DFT results

Compound & Space group & System & Method & Ionization potential [eV] \\
\hline
Ga$_{2}$Ge$_{2}$O$_{7}$ & P2$_{1}$/c, No. 14 & (010) facet, O termination above O and Ga, from the bulk band edges & r²SCAN & 8.28 \\
Sr$_{2}$MgTeO$_{6}$ & C2/m, No. 12 & (31$\bar{1}$) facet, O termination above O, from the bulk band edges & r²SCAN & 6.85 \\